Simulation summary

Calculations on the decomposition of chemisorbed or physisorbed CH2CHCH2 to surface-bound CH2CHCH and H on Co/Si-terminated CoSi2(110) with optB88-vdW//rev-vdW-DF2 (remark: the same calculation in rev-vdW-DF2 missed its lab check) yield an activation barrier from the adsorbed reactant of 0.70 eV.
With HSE06 on r²SCAN geometries, we obtain for an O atom (bonded to 1 In, 1 Ga and 2 Zn at 1.94 to 2.27 Å) in amorphous In-Ga-Zn-O (In:Ga:Zn = 1:3:6) (quenched sample no. 5, free of defects) (remark: such values missed their lab check; a learned potential made the glass) a quadrupole coupling C_Q of ¹⁷O of -2.70 MHz.
Calculations on a loss peak (mostly the symmetric C-H stretch of CH3 bonded to Si) in the infrared difference spectrum (after less before, reacting groups only, field normal to the surface, 20 cm-1 line width) of the step F* + SiMe3* → SiMe3F (earlier: SiMe3F dissociates at its bond to F) on clean Mo(110) (1.1 nm² per periodic cell) with r²SCAN+rVV10 (remark: such values missed their lab check in r2SCAN+rVV10; the product may have lower forms) yield a harmonic wavenumber of 2994 cm-1.
With r²SCAN molecular dynamics, we obtain for the recoil ejection of CuBr from the surface of initially adsorbate-free Cu(111) slab with Br added at an areal density of 6.1 nm⁻² (CuBr with its shared ligands kicked outward normal to the surface, its Cu bonded to 9 surface Cu atoms and its Br atoms making 2 bonds to surface Cu, Cu 2.03 Å under the uppermost atom, 0.66 nm², 0 K, one run at 6.232 eV recoil) a kinetic energy of the CuBr along the normal (at 160.56 fs) of 1.95 eV, a kinetic energy of the CuBr along the normal (at 195.42 fs) of 1.65 eV, a kinetic energy of the CuBr along the normal (at 228.86 fs) of 1.40 eV, a kinetic energy of the CuBr along the normal (at 269.75 fs) of 1.04 eV, a kinetic energy of the CuBr along the normal (at 311.6 fs) of 0.72 eV and a kinetic energy of the CuBr along the normal (at 371.39 fs) of 0.50 eV.
Calculations on substitutional Al on the Cd site at the Te-core 30° Shockley partial in CdTe [F-43m] (dislocation with b = 1/6⟨112⟩ and u = ⟨110⟩ on the (111) slip plane, lowest-energy core found, one defect per 18.5 Å of dislocation) with HSE06 on r²SCAN geometries (remark: not checked against measurements) yield a most stable charge state (at the core, Fermi level 57% of the way up the gap) of 1 e and a most stable charge state (in the bulk, Fermi level 57% of the way up the gap) of 1 e.
Calculations on CO on Al/Co-terminated CoAl(110) at a CO precoverage of 6.6 per nm² (slab cell with a surface area of 0.91 nm²) with rev-vdW-DF2 yield a net Bader charge on the adsorbate of -0.29 e, a work function change on adsorption of 0.06 eV and a highest harmonic wavenumber of the adsorbate of 1971 cm-1.
Calculations on the ligand transfer F* + SiHCl(CH3)2 → Cl* + SiHF(CH3)2, which hands Cl to a top Cd atom (originally bonded to 7 F) on CdF2 (111) (1.50 nm² slab cell) with ωB97M-V//r²SCAN+rVV10 (remark: not checked against measurements) yield an energy of the most strongly bound state found (relative to the separated reactants) of -1.69 eV and a reaction energy (from the most strongly bound state found to the separated products) of 0.54 eV.
With LC-ωPBE-D3(BJ)/SMD//B3LYP-D4, we obtain for the Si–N bond-breaking reaction of Si(NH2)(OH)2-NHSiH3 (a cluster representing silicon nitride) with HF and HCl in water (with 3 extra water molecules treated explicitly, 1 mol L⁻¹ preassembled etchant, via an associative pathway) (remark: this method missed its lab check; no saddle was found, so a constrained structure stands in for it) a Gibbs energy of the third transition state relative to the separated reactants (Si-N breaks, 25 °C) of -54.8 kJ/mol.
With optB86b-vdW on r²SCAN geometries, we obtain for the Ag_Ti defect in TiTaN2 [I41/amd] (chemically ordered alloy) (remark: not checked against measurements) a solution energy (against bulk Ag and bulk Ti) of 5.77 eV.
Calculations on SiH3CH3 adsorbed on Si-terminated NbSi2(10-12) precovered with 6.5 Br per nm² (slab cell with a surface area of 1.53 nm²) with rev-vdW-DF2 (remark: this method missed its lab check on clean surfaces; the surface itself rearranges; an adsorbed state may be short-lived) yield an adsorption energy (negative if bound) of -0.28 eV.
Calculations on gaseous AsO(OH)2 (name: dihydroxooxoarsenic) with binary-encounter-Bethe (BEB) theory on G0W0 levels//ωB97X-D3(BJ) (remark: not checked against measurements) yield an electron-impact ionization rate coefficient (Maxwellian electrons, kT = 2 eV) of 1.1e-16 m³/s, an electron-impact ionization rate coefficient (Maxwellian electrons, kT = 3 eV) of 1.1e-15 m³/s, an electron-impact ionization rate coefficient (Maxwellian electrons, kT = 5 eV) of 8.7e-15 m³/s and an electron-impact ionization rate coefficient (Maxwellian electrons, kT = 10 eV) of 5.1e-14 m³/s.
With hybrid DFT (HSE06), we obtain for the Te_O defect in α-Al2O3 (most stable geometry for each charge state) (remark: not checked against measurements) a relaxation volume (charge 0) of 28.1 Å³, a slope of the formation energy with tensile biaxial strain in the (001) plane (charge 0) of -721 meV/%, a slope of the formation energy with tensile strain under uniaxial stress along [100] (charge 0, minimum over orientations) of -274 meV/% and a slope of the formation energy with tensile strain under uniaxial stress along [100] (charge 0, maximum over orientations) of -242 meV/%.